First-principles data

G0W0@r2SCAN gives wurtzite aluminium nitride (start: r²SCAN) a lowest direct r2SCAN+G0W0 bandgap of 6.37 eV and an Eg,dir − Eg (G0W0 on r2SCAN) of 0.00 eV. In experiments on it, the band gap is 6.1 eV.
G0W0@r2SCAN gives GaAlN2 [P3m1] (start: r²SCAN) a lowest direct r2SCAN+G0W0 bandgap of 4.70 eV and an Eg,dir − Eg (G0W0 on r2SCAN) of 0.00 eV.
G0W0@r2SCAN gives wurtzite zinc(II) oxide [P6₃mc, no. 186] (start: r²SCAN) a lowest direct r2SCAN+G0W0 bandgap of 2.92 eV and an Eg,dir − Eg (G0W0 on r2SCAN) of 0.00 eV. Experiment gives it a band gap of 3.2 eV (wurtzite).
G0W0@r2SCAN predicts that Mg₃ZnO₄ [Pm3̄m, no. 221] (start: r²SCAN) has a lowest direct r2SCAN+G0W0 bandgap of 6.37 eV and an Eg,dir − Eg (G0W0 on r2SCAN) of 1.28 eV.
G0W0@r2SCAN gives sphalerite zinc(II) selenide (start: r²SCAN) a lowest direct r2SCAN+G0W0 bandgap of 2.78 eV and an Eg,dir − Eg (G0W0 on r2SCAN) of 0.00 eV. Experiment gives it a band gap of 2.58 eV (sphalerite, at Γ).